First-principles data

With DFT-r2SCAN, we obtain for orthorhombic Co₃Hf₂Si₄ (space group Cmce, no. 64) an unscreened plasma energy of the conduction electrons of 2.96 eV, a lowest of the three principal unscreened plasma energies of 2.38 eV, a lowest plasmon energy of 20.50 eV, a solar absorptance of an opaque sample of 48 %, a light transmittance τv of a 10 nm layer of 30 % and a hyperbolic spectral bandwidth Δ(ħω) of 0.00 eV.

Calculations on cubic Ag₂PdSc (space group F-43m, no. 216) with DFT-r2SCAN yield an unscreened plasma energy of the conduction electrons of 6.26 eV, a lowest plasmon energy of 2.00 eV, a transparency bandwidth above the plasmon resonance of 0.00 eV, a plasmonic quality factor −ε1/ε2 at 633 nm of 0.38, a solar absorptance of an opaque sample of 34 % and a light transmittance τv of a 10 nm layer of 57 %.

Calculations on orthorhombic AsGePd₂ (space group Pmc2₁, no. 26) with DFT-r2SCAN yield an unscreened plasma energy of the conduction electrons of 4.87 eV, a lowest of the three principal unscreened plasma energies of 4.45 eV, a lowest plasmon energy of 17.88 eV, a plasmonic quality factor −ε1/ε2 at 633 nm of 0.24, a solar absorptance of an opaque sample of 37 % and a light transmittance τv of a 10 nm layer of 26 %.

With DFT-r2SCAN, we obtain for tetragonal ordered Ta₀.₈Nb₀.₂Ru (space group P4/mmm, no. 123) an unscreened plasma energy of the conduction electrons of 4.80 eV, a lowest of the three principal unscreened plasma energies of 3.57 eV, a lowest plasmon energy of 15.59 eV, a solar absorptance of an opaque sample of 40 %, a light transmittance τv of a 10 nm layer of 18 % and a hyperbolic spectral bandwidth Δ(ħω) of 0.00 eV.

Calculations on tetragonal Ba₅Ge₃ (space group P4/ncc, no. 130) with DFT-r2SCAN yield an unscreened plasma energy of the conduction electrons of 0.78 eV, a lowest of the three principal unscreened plasma energies of 0.63 eV, a lowest plasmon energy of 9.27 eV, a solar absorptance of an opaque sample of 58 %, a light transmittance τv of a 10 nm layer of 30 % and a hyperbolic spectral bandwidth Δ(ħω) of 0.00 eV.

With DFT-r2SCAN, we obtain for hexagonal AuErIn (space group P-62m, no. 189) an unscreened plasma energy of the conduction electrons of 3.54 eV, a lowest of the three principal unscreened plasma energies of 1.80 eV, a lowest plasmon energy of 12.71 eV, a plasmonic quality factor −ε1/ε2 at 633 nm of 0.02, a solar absorptance of an opaque sample of 42 % and a light transmittance τv of a 10 nm layer of 23 %.

With DFT-r2SCAN, we obtain for MgNi5P3 (space group Cmcm) an unscreened plasma energy of the conduction electrons of 2.57 eV, a lowest of the three principal unscreened plasma energies of 2.20 eV, a lowest plasmon energy of 19.95 eV, a plasmonic quality factor −ε1/ε2 at 633 nm of 0.14, a solar absorptance of an opaque sample of 43 % and a light transmittance τv of a 10 nm layer of 28 %.

Calculations on orthorhombic Ga₄LaSc₂ (space group Immm, no. 71) with DFT-r2SCAN yield an unscreened plasma energy of the conduction electrons of 2.94 eV, a lowest of the three principal unscreened plasma energies of 2.02 eV, a lowest plasmon energy of 13.65 eV, a solar absorptance of an opaque sample of 49 %, a light transmittance τv of a 10 nm layer of 31 % and a hyperbolic spectral bandwidth Δ(ħω) of 0.00 eV.

With DFT-r2SCAN, we obtain for orthorhombic BaCaGa₄Pt₂ (space group Amm2, no. 38) an unscreened plasma energy of the conduction electrons of 3.92 eV, a lowest of the three principal unscreened plasma energies of 3.56 eV, a lowest plasmon energy of 12.41 eV, a plasmonic quality factor −ε1/ε2 at 633 nm of 0.37, a solar absorptance of an opaque sample of 42 % and a light transmittance τv of a 10 nm layer of 33 %.

Calculations on tetragonal CrPtZr₂ (space group P4/mmm, no. 123) with DFT-r2SCAN yield an unscreened plasma energy of the conduction electrons of 4.52 eV, a lowest of the three principal unscreened plasma energies of 3.86 eV, a lowest plasmon energy of 11.29 eV, a solar absorptance of an opaque sample of 41 %, a light transmittance τv of a 10 nm layer of 18 % and a hyperbolic spectral bandwidth Δ(ħω) of 0.00 eV.

Calculations on Ni6ZnAl (space group P4/mmm) with DFT-r2SCAN yield an unscreened plasma energy of the conduction electrons of 4.93 eV, a lowest of the three principal unscreened plasma energies of 4.73 eV, a lowest plasmon energy of 13.59 eV, a plasmonic quality factor −ε1/ε2 at 633 nm of 0.53, a solar absorptance of an opaque sample of 32 % and a light transmittance τv of a 10 nm layer of 21 %.

Calculations on tetragonal Ir₂LaTaZr (space group I-4m2, no. 119) with DFT-r2SCAN yield an unscreened plasma energy of the conduction electrons of 4.03 eV, a lowest of the three principal unscreened plasma energies of 2.87 eV, a lowest plasmon energy of 13.12 eV, a solar absorptance of an opaque sample of 47 %, a light transmittance τv of a 10 nm layer of 24 % and a hyperbolic spectral bandwidth Δ(ħω) of 0.00 eV.